DFT results

Formula & Symmetry & Functional & avg. NN distance at the Mn site (5 neighbors) [Å] \\
\hline
MnZnP2O7 & C2 & PBEsol & 2.159 \\